Calculated properties

formula & symmetry & system & theory & remark & result \\
\hline
La$_{4}$PSe$_{3}$ & I4/mmm & - & DFT (PBEsol) & - & lowest q = 0 optical phonon frequency ν$_{opt}$ (minus sign if imaginary) 73.00 cm⁻¹ \\
C$_{12}$H$_{6}$Se$_{6}$ & C2/c & at 2 GPa & rVV10 & - & lowest q = 0 optical phonon frequency ν$_{opt}$ (minus sign if imaginary) 44.37 cm⁻¹ \\
Y$_{5}$AuIn$_{4}$ & P4/mmm & - & PET-OMat-S (machine-learned potential) & - & lowest q = 0 optical phonon frequency ν$_{opt}$ (minus sign if imaginary) 36.93 cm⁻¹ \\
UGa$_{2}$ & P6/mmm & - & DFT-LDA & doubtful: the cell's symmetry or starting geometry may have kept it from a lower structure & lowest q = 0 optical phonon frequency ν$_{opt}$ (minus sign if imaginary) 115.3 cm⁻¹ \\
RhPt3 & Pm-3m & - & PET-OMat-S (machine-learned potential) & - & lowest q = 0 optical phonon frequency ν$_{opt}$ (minus sign if imaginary) 117.5 cm⁻¹ \\
TiNi$_{6}$Ge & P4/mmm & - & DFT (PBEsol) & - & lowest q = 0 optical phonon frequency ν$_{opt}$ (minus sign if imaginary) 149.0 cm⁻¹ \\
Fe$_{2}$NiB$_{2}$ & P4/mbm & - & DFT (PBEsol) & - & lowest q = 0 optical phonon frequency ν$_{opt}$ (minus sign if imaginary) 142.9 cm⁻¹ \\
CdSr$_{2}$RhO$_{5}$ & Immm & - & PET-MAD-S 1.6 (machine-learned potential) & - & lowest q = 0 optical phonon frequency ν$_{opt}$ (minus sign if imaginary) -131.1 cm⁻¹ \\
Y3AuIn5 & P-62m & - & HSE06 hybrid DFT & - & lowest q = 0 optical phonon frequency ν$_{opt}$ (minus sign if imaginary) 62.02 cm⁻¹ \\
SrAgAs & Immm & - & PET-MAD-S 1.6 (machine-learned potential) & - & lowest q = 0 optical phonon frequency ν$_{opt}$ (minus sign if imaginary) 47.40 cm⁻¹ \\
chlorotrifluorosilane & Cmc2$_{1}$ & at 4 GPa & MACE-MPA-0+D3(BJ) (machine-learned potential) & - & lowest q = 0 optical phonon frequency ν$_{opt}$ (minus sign if imaginary) 25.12 cm⁻¹ \\
KNCO & R3m & - & HSE06 hybrid DFT & - & lowest q = 0 optical phonon frequency ν$_{opt}$ (minus sign if imaginary) 110.3 cm⁻¹ \\
Ba$_{3}$Te$_{2}$O$_{9}$ & R-3m & - & DFT (PBEsol) & - & lowest q = 0 optical phonon frequency ν$_{opt}$ (minus sign if imaginary) -119.0 cm⁻¹ \\
Ta5Al2C3 & R-3m & - & PET-OMat-S (machine-learned potential) & - & lowest q = 0 optical phonon frequency ν$_{opt}$ (minus sign if imaginary) 54.63 cm⁻¹ \\
Tb$_{3}$ZrP$_{4}$ & Cmmm & - & PET-OMat-S (machine-learned potential) & - & lowest q = 0 optical phonon frequency ν$_{opt}$ (minus sign if imaginary) 93.71 cm⁻¹ \\
BaSr$_{4}$Mg & Amm2 & - & PET-OMat-S (machine-learned potential) & - & lowest q = 0 optical phonon frequency ν$_{opt}$ (minus sign if imaginary) 38.31 cm⁻¹ \\
Cr$_{2}$Hf$_{2}$C$_{3}$ & C2/m & - & PET-OMat-S (machine-learned potential) & - & lowest q = 0 optical phonon frequency ν$_{opt}$ (minus sign if imaginary) 118.0 cm⁻¹ \\
Cr4Mg & I4/m & - & DFT (PBEsol) & - & lowest q = 0 optical phonon frequency ν$_{opt}$ (minus sign if imaginary) 180.3 cm⁻¹ \\
Ti$_{2}$ZrTaW$_{4}$Si$_{4}$ & Amm2 & - & DFT (PBEsol) & - & lowest q = 0 optical phonon frequency ν$_{opt}$ (minus sign if imaginary) 76.71 cm⁻¹ \\
LaYH$_{2}$I$_{4}$ & C2/m & - & PET-OMat-S+D3(BJ) (machine-learned potential) & - & lowest q = 0 optical phonon frequency ν$_{opt}$ (minus sign if imaginary) 17.99 cm⁻¹ \\
wurtzite indium nitride & P6$_{3}$mc & +2.25% biaxial strain in the (0001) plane, other dimensions held & GFN1-xTB (tight binding) & - & lowest q = 0 optical phonon frequency ν$_{opt}$ (minus sign if imaginary) 68.54 cm⁻¹ \\
Ba$_{2}$FeIr$_{4}$Ge$_{3}$ & P-4m2 & - & PET-OMat-S (machine-learned potential) & - & lowest q = 0 optical phonon frequency ν$_{opt}$ (minus sign if imaginary) 57.78 cm⁻¹ \\
K$_{2}$NaGeOF$_{5}$ & I4mm & - & SevenNet-l3i5 (machine-learned potential) & - & lowest q = 0 optical phonon frequency ν$_{opt}$ (minus sign if imaginary) 20.24 cm⁻¹ \\
InAl$_{4}$P$_{4}$As & Imm2 & - & DFT (PBEsol) & - & lowest q = 0 optical phonon frequency ν$_{opt}$ (minus sign if imaginary) 59.28 cm⁻¹ \\
VW$_{3}$N$_{5}$ & Cm & - & MACE-MPA-0 (machine-learned potential) & doubtful: it relaxed to a cell whose proportions differ from the given one's by over 8% & lowest q = 0 optical phonon frequency ν$_{opt}$ (minus sign if imaginary) 68.75 cm⁻¹ \\
CaF2-type nickel disilicide & - & +0.75% biaxial strain in the (001) plane & DFT (PBEsol) & - & lowest q = 0 optical phonon frequency ν$_{opt}$ (minus sign if imaginary) 305.6 cm⁻¹ \\
FrKLaAgCl$_{6}$ & F-43m & - & PET-MAD-S 1.6 (machine-learned potential) & - & lowest q = 0 optical phonon frequency ν$_{opt}$ (minus sign if imaginary) -56.30 cm⁻¹ \\
Ba$_{2}$Ni$_{2}$Sn & C2/c & - & SevenNet-0 (machine-learned potential) & - & lowest q = 0 optical phonon frequency ν$_{opt}$ (minus sign if imaginary) 53.30 cm⁻¹ \\
Pd$_{3}$Sb$_{2}$Sn$_{3}$ & R-3m & - & PET-OMAD-S (machine-learned potential) & - & lowest q = 0 optical phonon frequency ν$_{opt}$ (minus sign if imaginary) -81.39 cm⁻¹ \\
Pd$_{3}$Ag$_{2}$Cu$_{2}$ & C2/m & - & PET-OMat-S (machine-learned potential) & - & lowest q = 0 optical phonon frequency ν$_{opt}$ (minus sign if imaginary) 85.47 cm⁻¹ \\
Na2Ba2UO2S4 & P-1 & +4.5% biaxial strain in the (001) plane & DFT (PBEsol) & - & lowest q = 0 optical phonon frequency ν$_{opt}$ (minus sign if imaginary) 75.37 cm⁻¹; mean clamped-ion dielectric constant 5.056; direction-averaged n(0) 2.248 \\
InAlS$_{3}$ & P6$_{3}$/mmc & +2% biaxial strain in the (10-10) plane, other dimensions held & DFT (PBEsol) & - & lowest q = 0 optical phonon frequency ν$_{opt}$ (minus sign if imaginary) -75.44 cm⁻¹ \\